formula; space group; system; theory; remark; result
gas-phase reaction Al(N(CH3)2)2Cp → Al(N(CH3)2)(CH3N)Cp + CH3; -; -; a collision-limit estimate on ωB97M-V//PBE0-D3(BJ) with Lindemann falloff; not checked against measurements; log10 of the upper-bound rate coefficient in s⁻¹ (300 °C, 100 Pa N₂ buffer gas) -12.0
2D SnSe (monolayer, SnS prototype); -; at +1% biaxial strain, in a form with the cell's two metals shifted opposite ways, on the polar form's lattice; r²SCAN; not checked against measurements; E − E_polar 93.55 meV per 4-atom cell
β-Si3N4; P63/m; K on Si's site; HSE; this charge state isn't settled; "K–N nearest-neighbour bond length for charge +3 2.46 Å; off-center displacement of K (charge state +3) 2.34 Å; K–N nearest-neighbour bond length for charge +2 2.26 Å; off-center displacement of K (charge state +2) 1.45 Å; K–N nearest-neighbour bond length for charge +1 2.26 Å; off-center displacement of K (charge state +1) 1.37 Å"
bare TiN(100); -; "reaction MoO2Cl2 → MoO2Cl* + Cl* at a full inhibitor layer of bis(dimethylamino)dimethylsilane (bound by SiMe2(NMe2)2 → SiC4H12N* + C2H6N*; 1.1 per nm²), less one molecule per cell,, 1.78 nm² cell"; r2SCAN+rVV10; its electronic state is in doubt; "Bader charge of the reacting Ti atom at the transition state 1.90 e; Bader charge of the reacting Mo atom at the transition state 1.69 e; Bader charge of the reacting Cl atom at the transition state -0.74 e"
hydroxylated wurtzite ZnO(0001) (5.6 bridging OH nm⁻²); -; "reaction O-H* + O-GaMe2* → (O)2GaMe* + CH4 (later ligand exchange; following O-H* + GaMe3 → O-GaMe2* + CH4; the grafted Ga is bonded to one O and one OH of the surface), 1.08 nm² cell"; r2SCAN+rVV10; "may be largely strain; the polar slab has an unscreened field"; ZPE correction to the reaction energy, with separated products as the final state -0.05 eV
bare (110) face of tungsten; -; butylamine adsorbed, 1.13 nm² cell; r2SCAN+rVV10; -; E_ads of the molecule (negative = bound) -1.80 eV
baddeleyite-type hafnium oxide; -; interstitial carbon atom, charge +2, C1 symmetry, local vibrational mode: the 2nd highest of 3, an asymmetric O-C-O stretch; PBEsol at r2SCAN's lattice; its lab check passed, but had no case like this; harmonic frequency ω 1153 1/cm
freestanding (001)-oriented Hf₀.₅Zr₀.₅O₂ thin film 6 cation layers thick, cut from the ferroelectric orthorhombic Pca2_1 phase; -; polar axis c, Hf and Zr in alternate planes, 1×2 cell, with 2 × (OH⁻ added on the positive face and H⁺ added on the negative face), doped with 1 Sr for Hf and 1 O vacancy per 53 Å² cell, dopants in the outermost cation layer at the polarization's negative face; r2SCAN+rVV10; not checked against measurements; dopant solution energy (rocksalt SrO consumed, monoclinic HfO₂ formed) -1.528 eV per Sr
Ta; Im-3m; Ti on Ta's site at the 1/2⟨111⟩ edge dislocation, Burgers vector 1/2⟨111⟩, line along ⟨112⟩, glide plane (110), one defect per 8.0 Å of line; RPBE on PBEsol geometries; the same calculation in r2SCAN missed its lab check; binding energy to the dislocation (positive = attractive) 0.28 eV
zinc-blende gallium arsenide; No. 216; ruthenium replacing gallium, charge +1, no free-carrier scattering, 1e20 defects/cm³; r2SCAN + T-matrix and Boltzmann transport; "this method missed its lab check on dopants that give free carriers; the defect's scattering is probably a little low"; "phonon thermal conductivity at 200 K 54.3 W/(m·K); phonon thermal conductivity at 400 K 26.7 W/(m·K); phonon thermal conductivity at 600 K 17.3 W/(m·K)"
amorphous InGaZnO4; -; O atom (bonded to 4 Zn at 1.90 to 2.04 Å), defect-free, quenched sample 2; r2SCAN with semicore states; "such values missed their lab check; a learned potential made the glass"; ¹⁷O QCC (C_Q) 2.34 MHz
C–N bond scission in CN* to give C* + N* on Rh(111) at a precoverage of 6.0 N nm⁻²; -; 1.01 nm² cell; harmonic transition-state theory on optB88-vdW//rev-vdW-DF2; "the same calculation in rev-vdW-DF2 missed its lab check on clean surfaces' barriers; the layer has a lower arrangement that the search missed"; "log10 of the forward rate constant in s⁻¹ at 200 °C -12.8; log10 of the forward rate constant in s⁻¹ at 300 °C -8.5; log10 of the forward rate constant in s⁻¹ at 400 °C -5.4"